We ran DD-PBE0 on HSE06 geometries on the Mg–F complex (Mg_Si–F_i) in 4H-SiC (space group P63mc) (4H structure, spin-1 center with net charge +1, k site of the Si sublattice, roughly Cs symmetry) and found that its total spin population on the C atoms is 1.79 electrons, its total spin population on the F atoms is 0.04 electrons, its total spin population on the Mg atoms is 0.09 electrons and its total spin population on the Si atoms is 0.08 electrons. When C on O's site next to interstitial Cu in α-quartz SiO2 (space group P3221) (charge +2, spin 1/2, about C1 symmetry) is calculated with PBEsol on HSE06 geometries (remark: may be spin-contaminated), the total spin population on the C atoms is 0.86 electrons, the total spin population on the Cu atoms is -0.01 electrons, the total spin population on the O atoms is 0.12 electrons and the total spin population on the Si atoms is 0.04 electrons. When the Mg–O complex (Mg_C–O_C) in C (space group Fd-3m) (spin-3/2 center with charge +1, near-Cs symmetry) is calculated with r2SCAN on HSE06 geometries (remark: the ground state is unsure), the total spin population on the C atoms is 2.77 electrons, the total spin population on the Mg atoms is 0.12 electrons and the total spin population on the O atoms is 0.10 electrons. When the C–Ta complex (C_O–Ta_Hf) in monoclinic HfO2 (q = 0, S = 1/2, 4-fold coordinated O site with a mean Hf–O distance of 2.20 Å, approximate C1 symmetry) is calculated with DD-PBE0 on HSE06 geometries (remark: this charge is never the stable one), the total spin population on the C atoms is 0.69 electrons, the total spin population on the Hf atoms is 0.11 electrons, the total spin population on the O atoms is 0.21 electrons and the total spin population on the Ta atoms is -0.01 electrons. We ran PBEsol on HSE06 geometries on the C–N complex (C_N–N_O) in sinoite (Si2N2O) (spin-1/2 center with charge +1 and roughly C1 symmetry) and found that its total spin population on the C atoms is 0.26 electrons, its total spin population on the N atoms is 0.57 electrons, its total spin population on the O atoms is 0.02 electrons and its total spin population on the Si atoms is 0.14 electrons. We ran PBEsol on HSE06 geometries on the C–Ca complex (C_O–Ca_Ga) in monoclinic Ga2O3 (q = 0, S = 1/2, O site (3 Ga neighbors, d_avg = 1.91 Å) and Ga site (6 O neighbors, d_avg = 2.00 Å), point group ~C1) and found that its total spin population on the C atoms is 0.66 electrons, its total spin population on the Ca atoms is 0.04 electrons, its total spin population on the Ga atoms is 0.05 electrons and its total spin population on the O atoms is 0.25 electrons.